DFT results

Compound, Case, Functional, Remark, "Integrated IR absorption intensity per cell, summed over both in-plane polarisations [km/mol]"
α-cristobalite SiO2(101) with 4.9 single silanols per nm², "band of the O-H stretch of OH bonded to Si (one mode per cell) at the reacting site after the step Ta-O-H* + HfCl4 → Ta-O-HfCl3* + HCl (earlier: TaCl5 binds at O-H and loses Cl as HCl, then H2O replaces the grafted group's Cl with OH, releasing HCl (four times)), 1.6 nm² cell", PBEsol, "not checked against measurements; the product may have lower forms; rough, from few k-points", 370